Computed values

formula, space group, method, net magnetic moment μ [μB per atom]
VB2N2, P6_3/mmc, r2SCAN, 0.0